We ran DFT-r2SCAN on cubic Ta7W in Im-3m and found that its net magnetic moment μ is 0.00 μ_B/atom.